Relaxed structures from a DFT study of Ge on Y's site next to a vacancy of O in Y2O3 (Ia-3)

They can include metastable forms and reference structures, such as a clean host or a free molecule. Learned potentials proposed many of the starting structures, and made any amorphous part.

A periodic cell (GeO191Y127, charge +3), relaxed in r2SCAN:
319
Lattice="-10.6089 10.6089 10.6089 -10.6089 -10.6089 -10.6089 10.6089 -10.6089 10.6089" pbc="T T T"
O -9.293 -11.775 -8.985
O -9.3 -9.454 -6.912
O -8.96 -6.615 -6.485
Y -10.623 -7.932 -5.67
Y -13.263 -5.646 -5.306
Y -8.036 -10.179 -5.24
Y -5.243 -7.97 -4.934
O -8.867 -11.915 -4.299
O -6.894 -6.621 -4.184
O -6.427 -14.304 -4.042
O -4.122 -12.208 -4.048
O -9.432 -9.012 -4.044
O -11.755 -6.923 -4.033
O -6.574 -9.444 -3.754
O -4.027 -17.07 -3.698
O -4.046 -6.506 -3.719
O -14.633 -6.449 -3.68
O -9.326 -4.158 -3.705
Y -10.944 -5.306 -2.66
Y -5.649 -5.301 -2.657
Y -2.627 -13.257 -2.621
Y -10.278 -10.604 -2.633
Y -4.956 -10.608 -2.629
Y -2.635 -7.955 -2.624
Y -7.942 -7.934 -2.629
Y -18.567 -2.637 -2.621
O -4.027 -14.746 -1.611
O -6.582 -11.767 -1.626
O -9.326 -6.471 -1.615
O -4.03 -4.16 -1.624
O -14.653 -4.112 -1.579
O -4.153 -9.001 -1.274
O -6.46 -6.916 -1.283
O -11.771 -3.707 -1.274
O -9.448 -1.614 -1.28
O -1.614 -17.182 -1.162
O -3.704 -11.877 -1.164
O -8.996 -9.338 -1.176
O -12.216 -6.584 -1.155
O -1.602 -6.576 -1.156
O -6.91 -4.037 -1.168
O -14.289 -1.286 -1.16
O -3.693 -1.278 -1.16
Y -5.302 -13.265 -0.338
Y -10.604 -7.958 -0.34
Y -5.308 -2.652 -0.348
Y -15.853 -2.649 -0.342
Y -2.653 -15.569 0.009
Y -7.955 -10.956 0.003
Y -2.651 -10.264 0.015
Y -7.954 -5.643 0.005
Y -13.252 -4.974 -0.015
Y -2.659 -4.962 -0.002
Y -18.571 -0.25 0.018
Y -7.955 -0.342 -0.003
Y -10.594 -2.652 0.328
Y -0.035 -2.633 0.31
Y 0.003 -13.255 0.351
Y -5.304 -7.956 0.354
O -3.699 -17.187 1.163
O -1.612 -11.883 1.162
O -6.918 -9.338 1.155
O -14.318 -6.56 1.17
O -3.694 -6.578 1.161
O -9.011 -4.028 1.153
O -12.233 -1.279 1.153
O -1.592 -1.265 1.155
O -1.151 -19.608 1.275
O 1.173 -17.548 1.274
O -4.148 -14.305 1.277
O -6.469 -12.219 1.268
O -11.771 -9.001 1.269
O -1.159 -8.997 1.28
O -9.45 -6.911 1.27
O 1.159 -6.896 1.272
O -14.78 -3.684 1.29
O -4.142 -3.696 1.268
O -6.469 -1.608 1.27
O -1.27 -14.758 1.613
O -9.338 -11.774 1.587
O 1.276 -11.765 1.611
O -4.034 -9.449 1.612
O -6.58 -6.464 1.604
O -11.907 -4.134 1.613
O -1.261 -4.137 1.595
O -9.354 -1.153 1.606
O -4.029 1.161 1.609
O -16.901 -1.281 1.68
O -14.806 0.973 1.731
Y 0.353 -15.908 2.648
Y -15.567 -5.32 2.639
Y 0.317 -5.333 2.644
Y -13.243 -2.664 2.591
Y -2.661 -2.653 2.646
Y -7.957 -2.645 2.65
Ge -15.999 -0.021 2.612
Y -0.351 0.002 2.649
Y -4.965 -15.912 2.659
Y -2.653 -13.262 2.66
Y -5.652 -10.613 2.656
Y -0.344 -10.609 2.658
Y -7.955 -7.958 2.653
Y -2.66 -7.962 2.658
Y 2.65 -7.964 2.657
Y -10.262 -5.308 2.652
Y -4.963 -5.303 2.653
Y -10.968 0.004 2.651
Y -5.652 0.003 2.651
Y -13.266 2.667 2.685
Y -7.959 2.654 2.658
O -14.918 -1.089 3.639
O -1.262 -17.073 3.697
O -4.034 -11.769 3.705
O -9.334 -9.455 3.693
O 1.274 -9.438 3.697
O -11.881 -6.467 3.689
O -1.274 -6.46 3.697
O -6.585 -4.139 3.69
O -17.161 -3.955 3.704
O -4.023 -1.154 3.692
O -9.355 1.157 3.696
O -16.895 0.933 3.846
O 1.165 -14.322 4.027
O -1.159 -12.217 4.033
O -6.465 -9.003 4.035
O -4.149 -6.913 4.035
O -9.472 -3.678 4.021
O 1.2 -3.659 3.974
O -11.87 -1.596 4.023
O -1.15 -1.615 4.017
O -6.469 1.614 4.033
O -14.817 3.646 4.018
O -4.138 3.696 4.035
O -6.919 -11.886 4.144
O 3.697 -11.881 4.143
O -9.004 -6.571 4.137
O 1.611 -6.549 4.142
O -3.694 -4.028 4.141
O -6.913 -1.27 4.142
O -1.587 1.27 4.137
O -3.7 -14.639 4.153
O -1.61 -9.331 4.156
O -14.258 -4.014 4.158
O -12.24 1.274 4.152
O -9.017 4.033 4.158
Y -5.31 -13.259 4.966
Y -10.602 -7.964 4.953
Y -0.001 -7.958 4.965
Y -15.756 -2.785 5.033
Y -5.304 -2.648 4.956
Y -10.605 2.653 4.97
Y 2.663 -15.579 5.29
Y -2.655 -10.952 5.308
Y -7.957 -10.267 5.304
Y 2.654 -10.264 5.304
Y -13.228 -5.679 5.32
Y -2.662 -5.652 5.306
Y -7.962 -4.952 5.299
Y 2.661 -4.949 5.303
Y -13.257 -0.314 5.335
Y -2.648 -0.345 5.299
Y -7.957 0.345 5.302
Y -13.262 4.967 5.313
Y 0.007 -13.265 5.642
Y 5.304 -7.959 5.649
Y -0.009 -2.664 5.624
Y -10.621 -2.649 5.642
Y -5.305 2.655 5.649
Y -5.308 -7.959 5.651
O -1.594 -4.031 6.448
O -1.602 -14.644 6.464
O -8.987 -11.882 6.486
O 1.61 -11.886 6.459
O -3.707 -9.341 6.487
O -6.918 -6.576 6.458
O 3.696 -6.56 6.457
O -12.232 -4.021 6.467
O -9.018 -1.271 6.454
O -14.295 1.272 6.49
O -3.686 1.277 6.458
O -6.905 4.04 6.472
O -6.467 -14.29 6.609
O 4.149 -14.324 6.57
O -4.156 -12.215 6.595
O 6.46 -12.218 6.574
O -9.45 -8.998 6.577
O 1.159 -8.999 6.578
O -11.761 -6.913 6.578
O -1.166 -6.918 6.581
O -6.468 -3.688 6.571
O -4.125 -1.607 6.573
O -9.449 1.615 6.579
O -11.777 3.698 6.58
O -1.274 -11.773 6.913
O -6.585 -9.46 6.934
O 4.029 -9.441 6.911
O -4.032 -6.469 6.918
O -9.349 -4.132 6.901
O 1.289 -4.145 6.88
O -1.223 -1.172 6.89
O -11.895 -1.131 6.899
O -6.576 1.16 6.91
O -9.327 6.482 6.942
Y -2.638 -13.263 7.937
Y 2.657 -13.264 7.947
Y 7.948 -13.258 7.947
Y 0.351 -10.613 7.949
Y -7.966 -7.944 7.944
Y -5.648 -5.29 7.942
Y -7.96 -2.644 7.95
Y -10.27 -10.605 7.952
Y -4.965 -10.606 7.966
Y 5.646 -10.608 7.953
Y -2.653 -7.956 7.956
Y 2.647 -7.958 7.957
Y 7.953 -7.962 7.958
Y -10.953 -5.299 7.958
Y -0.342 -5.313 7.953
Y 4.97 -5.327 7.977
Y -2.646 -2.658 7.955
Y 2.669 -2.669 7.965
Y -10.258 0.006 7.96
Y -4.955 -0.003 7.952
Y -7.952 2.647 7.951
Y -2.653 2.65 7.952
Y -10.95 5.307 7.956
Y -5.648 5.311 7.96
O 4.029 -11.769 8.996
O -1.281 -9.471 9.009
O -9.337 -6.454 9.004
O 1.267 -6.466 9.005
O -4.022 -4.146 8.992
O -6.576 -1.157 8.995
O -1.261 1.146 8.99
O -11.884 1.158 9.007
O -9.33 4.144 8.996
O -6.561 -11.757 9.136
O 6.46 -8.999 9.334
O -6.462 -6.898 9.326
O 4.142 -6.915 9.337
O -11.765 -3.69 9.339
O -1.158 -3.71 9.329
O -9.451 -1.604 9.334
O 1.155 -1.617 9.286
O -4.141 1.612 9.336
O -6.462 3.706 9.343
O -11.77 6.919 9.327
O -9.012 -9.327 9.448
O -4.134 -9.019 9.379
O -1.607 -6.588 9.446
O -6.912 -4.024 9.441
O 3.691 -4.031 9.44
O -3.687 -1.275 9.44
O -8.998 1.278 9.449
O -9.444 9.029 9.354
O 1.599 -9.333 9.45
O -6.891 6.61 9.513
Y -10.627 -7.951 10.252
Y -0.007 -7.959 10.269
Y -5.301 -2.65 10.258
Y -10.606 2.647 10.268
Y -2.643 -10.284 10.575
Y 7.949 -10.26 10.604
Y 2.644 -5.656 10.615
Y -7.958 -5.63 10.594
Y -2.653 -4.974 10.605
Y -7.953 -0.344 10.607
Y -2.654 0.34 10.611
Y -7.947 4.934 10.586
Y -5.348 -7.936 10.92
Y -0.005 -2.662 10.947
Y 5.3 -7.958 10.958
Y -5.3 2.645 10.953
O -6.952 -9.228 11.67
O -8.98 6.592 11.741
O 3.69 -9.333 11.772
O -3.697 -6.637 11.772
O -9.002 -4.035 11.766
O 1.602 -4.038 11.771
O -1.609 -1.282 11.762
O -6.914 1.288 11.766
O -1.241 -9.012 11.888
O 1.141 -6.924 11.89
O -4.146 -3.718 11.875
O -6.459 -1.606 11.879
O -6.59 -6.458 12.226
O 4.022 -6.462 12.221
O -1.276 -4.154 12.21
O -4.03 1.165 12.215
O -6.585 4.177 12.245
Y -8.036 7.864 13.14
Y -7.984 -7.976 13.162
Y 7.95 -7.955 13.256
Y -4.97 -5.298 13.253
Y 0.34 -5.302 13.264
Y -2.651 -2.658 13.258
Y 2.649 -2.656 13.264
Y -7.953 -2.648 13.258
Y -5.647 -0.002 13.261
Y -0.344 -0.007 13.257
Y -2.648 2.645 13.263
O -1.311 -6.478 14.297
O -6.576 -4.143 14.296
O 4.026 -4.146 14.319
O -4.029 -1.167 14.297
O 1.155 -3.698 14.646
O -1.158 -1.613 14.637
O -6.462 1.616 14.636
O -4.15 3.724 14.639
O -3.7 -4.05 14.749
O -1.611 1.275 14.748
Y -5.305 -2.652 15.563
Y 2.649 -4.952 15.927
Y -2.653 -0.346 15.908
Y 0.005 -2.646 16.264
O -1.609 -4.038 17.065
O -3.697 1.277 17.067
O -1.274 -1.161 17.52
O -1.278 1.164 19.61

A periodic cell (GeO191Y127, charge +1), relaxed in r2SCAN:
319
Lattice="-10.6089 10.6089 10.6089 -10.6089 -10.6089 -10.6089 10.6089 -10.6089 10.6089" pbc="T T T"
O -9.278 -11.757 -8.99
Y -13.246 -7.957 -7.955
Y -7.914 -13.219 -7.901
O -9.23 -9.454 -6.911
O -8.972 -6.587 -6.49
O -7.074 -12.088 -6.221
Y -10.583 -7.954 -5.644
Y -8.025 -10.407 -5.269
Y -13.257 -5.651 -5.305
Y -5.208 -7.901 -4.863
O -6.892 -6.592 -4.163
O -4.144 -12.202 -4.061
O -9.063 -11.893 -4.088
O -6.458 -14.328 -4.007
O -9.463 -9.036 -4.022
O -11.756 -6.92 -4.036
O -6.56 -9.458 -3.872
O -4.034 -17.07 -3.698
O -4.027 -6.477 -3.688
O -14.635 -6.449 -3.685
O -9.329 -4.15 -3.701
Y -4.962 -10.618 -2.667
Y -7.97 -7.971 -2.673
Y -10.95 -5.306 -2.659
Y -10.295 -10.624 -2.621
Y -5.661 -5.287 -2.634
Y -18.557 -2.635 -2.624
Y -2.646 -2.647 -2.645
O -4.034 -14.746 -1.611
O -6.591 -11.752 -1.634
O -9.326 -6.484 -1.636
O -4.026 -4.153 -1.611
O -14.646 -4.114 -1.589
O -4.156 -9 -1.29
O -6.471 -6.932 -1.297
O -11.767 -3.7 -1.281
O -9.449 -1.611 -1.275
O -1.617 -17.181 -1.17
O -3.709 -11.873 -1.181
O -8.994 -9.34 -1.169
O -12.211 -6.578 -1.164
O -6.91 -4.036 -1.158
O -14.295 -1.279 -1.174
O -1.592 -6.575 -1.148
O -3.69 -1.277 -1.148
Y -5.308 -13.26 -0.347
Y -10.611 -7.961 -0.347
Y -15.878 -2.607 -0.304
Y -5.302 -2.649 -0.34
Y -2.657 -15.564 -0.003
Y -7.965 -10.96 0.007
Y -2.657 -10.265 0.003
Y -7.963 -5.658 -0.006
Y -13.263 -4.967 -0.008
Y -2.638 -4.951 0.008
Y -18.537 -0.274 0.029
Y -7.958 -0.344 0.002
Y -0.006 -13.251 0.338
Y -5.308 -7.957 0.342
Y -10.61 -2.654 0.337
Y 0.037 -2.644 0.352
O -9.004 -4.032 1.149
O -12.223 -1.278 1.148
O -3.689 -17.187 1.165
O -1.618 -11.88 1.155
O -6.918 -9.335 1.156
O -14.298 -6.587 1.153
O -3.696 -6.575 1.151
O -1.572 -1.262 1.169
O -1.132 -19.609 1.277
O 1.125 -17.501 1.258
O -4.153 -14.303 1.271
O -6.47 -12.219 1.268
O -11.767 -9.006 1.274
O -1.159 -8.999 1.274
O -9.454 -6.91 1.264
O 1.169 -6.9 1.28
O -14.769 -3.71 1.273
O -4.132 -3.688 1.273
O -6.463 -1.607 1.275
O -16.811 -1.296 1.483
O -1.28 -14.747 1.606
O -9.34 -11.777 1.616
O 1.27 -11.764 1.605
O -4.034 -9.447 1.602
O -6.579 -6.461 1.595
O -11.898 -4.139 1.603
O -1.256 -4.136 1.61
O -9.345 -1.156 1.609
O -14.76 1.008 1.644
O -4.018 1.16 1.616
Y 2.651 -13.252 2.649
Y -7.96 -7.954 2.65
Y -2.65 -7.951 2.648
Y -10.271 -5.302 2.646
Y -4.959 -5.3 2.646
Y -13.286 -2.659 2.62
Y -7.958 -2.65 2.648
Y -10.971 -0.005 2.647
Y -4.959 -15.916 2.656
Y 0.332 -15.884 2.657
Y -2.66 -13.256 2.653
Y -5.655 -10.608 2.651
Y -0.348 -10.606 2.654
Y 2.654 -7.956 2.657
Y -15.563 -5.321 2.654
Y 0.363 -5.289 2.657
Y -2.639 -2.647 2.652
Ge -16.038 0.019 2.701
Y -5.647 0.003 2.655
Y -0.317 -0.004 2.65
Y -13.298 2.626 2.67
Y -7.961 2.651 2.659
O -14.757 -1.102 3.579
O -1.258 -17.073 3.701
O -4.035 -11.766 3.695
O -9.337 -9.447 3.69
O 1.271 -9.448 3.698
O -11.887 -6.461 3.69
O -1.27 -6.457 3.693
O -6.582 -4.143 3.687
O -4.02 -1.154 3.693
O -9.351 1.155 3.695
O 1.161 -14.304 4.032
O -1.161 -12.218 4.028
O -6.467 -8.999 4.027
O -4.149 -6.911 4.025
O -9.463 -3.683 4.02
O 1.173 -3.679 4.03
O -11.829 -1.604 4.022
O -1.142 -1.602 4.031
O -6.467 1.615 4.034
O -14.836 3.641 4.034
O -4.133 3.691 4.032
O -3.696 -14.64 4.146
O -6.918 -11.885 4.141
O 3.692 -11.882 4.149
O -1.614 -9.331 4.144
O -9.006 -6.571 4.135
O -14.296 -4.011 4.136
O -3.691 -4.028 4.14
O -6.913 -1.269 4.142
O -12.238 1.267 4.147
O -1.557 1.272 4.144
O 1.61 -6.575 4.151
O -9.02 4.029 4.158
Y -5.309 -13.261 4.961
Y -10.611 -7.954 4.956
Y -0.002 -7.954 4.96
Y -15.947 -2.672 4.975
Y -5.301 -2.648 4.951
Y -10.615 2.644 4.963
Y 2.658 -15.567 5.295
Y -2.656 -10.951 5.303
Y -7.961 -10.261 5.3
Y 2.649 -10.261 5.309
Y -2.655 -5.654 5.3
Y -13.264 -5.645 5.299
Y -7.963 -4.954 5.297
Y 2.655 -4.961 5.306
Y -13.279 -0.341 5.297
Y -2.645 -0.341 5.305
Y -7.957 0.35 5.304
Y -13.244 4.974 5.31
Y 0 -13.257 5.65
Y -5.309 -7.955 5.645
Y -10.622 -2.645 5.637
Y 5.299 -7.958 5.653
Y -0.018 -2.673 5.655
Y -5.305 2.661 5.653
O -1.604 -14.642 6.46
O -8.991 -11.88 6.473
O 1.607 -11.884 6.467
O -3.703 -9.336 6.468
O -6.92 -6.577 6.453
O 3.689 -6.585 6.472
O -12.223 -4.021 6.459
O -1.617 -4.039 6.468
O -9.014 -1.266 6.452
O -14.273 1.286 6.484
O -3.691 1.281 6.455
O -6.909 4.041 6.47
O -6.465 -14.293 6.594
O 4.145 -14.312 6.581
O -4.151 -12.215 6.578
O 6.464 -12.222 6.586
O -9.45 -8.995 6.57
O 1.154 -9.001 6.583
O -11.772 -6.906 6.573
O -1.166 -6.919 6.582
O -6.47 -3.687 6.566
O -4.147 -1.607 6.574
O -9.451 1.618 6.58
O -11.768 3.703 6.583
O -1.277 -11.768 6.909
O -6.583 -9.453 6.917
O 4.026 -9.452 6.921
O -4.034 -6.465 6.909
O 1.268 -4.156 6.916
O -9.344 -4.134 6.902
O -1.293 -1.169 6.919
O -11.898 -1.138 6.896
O -6.578 1.166 6.913
O -9.327 6.478 6.932
Y -2.652 -13.265 7.946
Y 7.948 -7.956 7.949
Y -10.96 -5.296 7.947
Y -5.649 -5.294 7.939
Y -13.264 -2.65 7.949
Y -7.96 -2.64 7.942
Y 2.649 -13.257 7.956
Y -10.261 -10.61 7.957
Y -4.965 -10.607 7.954
Y 0.339 -10.609 7.959
Y 5.649 -10.608 7.962
Y -7.96 -7.956 7.953
Y -2.66 -7.96 7.957
Y 2.645 -7.96 7.964
Y -0.354 -5.314 7.964
Y 4.959 -5.318 7.968
Y -2.663 -2.659 7.96
Y 2.641 -2.676 7.973
Y -10.264 0.006 7.953
Y -4.96 0.001 7.952
Y -13.222 2.648 7.992
Y -7.951 2.662 7.961
Y -2.654 2.653 7.956
Y -10.939 5.313 7.968
Y -5.645 5.325 7.972
O 4.031 -11.771 9.004
O -1.287 -9.46 9.009
O -9.339 -6.455 8.994
O 1.261 -6.472 9.014
O -4.038 -4.151 9.007
O -6.58 -1.154 8.995
O -11.877 1.16 9.012
O -1.286 1.162 9.012
O -9.323 4.156 9.011
O -6.564 -11.752 9.067
O -4.153 -9.007 9.348
O 6.463 -9.001 9.34
O -6.46 -6.88 9.32
O 4.137 -6.919 9.347
O -11.776 -3.686 9.328
O -1.172 -3.708 9.344
O -9.454 -1.603 9.327
O -4.148 1.608 9.331
O -6.457 3.712 9.338
O -11.754 6.921 9.34
O -9.435 9.017 9.347
O -9.032 -9.34 9.419
O -6.922 -4.015 9.436
O 1.153 -1.622 9.354
O -3.701 -1.276 9.45
O -8.997 1.279 9.448
O 1.595 -9.337 9.46
O -1.621 -6.588 9.456
O 3.688 -4.031 9.466
O -6.888 6.618 9.497
Y -10.627 -7.959 10.231
Y -0.018 -7.964 10.274
Y -5.309 -2.649 10.262
Y -10.59 2.657 10.28
Y -2.672 -10.287 10.598
Y 7.964 -10.265 10.613
Y 2.644 -5.66 10.62
Y -7.961 -5.618 10.578
Y -2.664 -4.975 10.616
Y -7.957 -0.342 10.606
Y -2.661 0.342 10.615
Y -7.941 4.974 10.624
Y -5.351 -7.957 10.929
Y 5.307 -7.958 10.962
Y -0.01 -2.665 10.965
Y -5.306 2.649 10.953
O -7.089 -9.112 11.557
O 3.697 -9.335 11.774
O -3.711 -6.618 11.788
O -9.008 -4.022 11.763
O 1.595 -4.046 11.781
O -1.617 -1.282 11.773
O -6.916 1.272 11.77
O -8.96 6.603 11.788
O -1.225 -9.005 11.892
O 1.143 -6.927 11.895
O -4.156 -3.708 11.885
O -6.465 -1.609 11.883
O 4.026 -6.467 12.227
O -6.605 -6.428 12.229
O -1.289 -4.159 12.227
O -4.033 1.155 12.221
O -6.571 4.134 12.22
Y -8.053 -7.926 13.103
Y -4.976 -5.299 13.258
Y 0.333 -5.312 13.268
Y -2.657 -2.656 13.264
Y 2.648 -2.66 13.264
Y -5.653 0.001 13.264
Y -0.348 -0.004 13.264
Y -2.651 2.647 13.262
O -1.32 -6.485 14.299
O 4.028 -4.15 14.314
O -6.579 -4.134 14.307
O -4.034 -1.167 14.309
O -6.568 6.433 14.292
O 1.153 -3.702 14.646
O -1.163 -1.616 14.643
O -6.465 1.608 14.643
O -4.142 3.693 14.643
O -3.702 -4.051 14.758
O -1.61 1.271 14.757
Y -5.307 -2.649 15.573
Y 2.65 -4.955 15.926
Y -2.654 -0.348 15.916
Y 0.008 -2.647 16.265
O -1.607 -4.037 17.072
O -3.702 1.272 17.073
O -1.275 -1.164 17.522
O -1.286 1.161 19.604
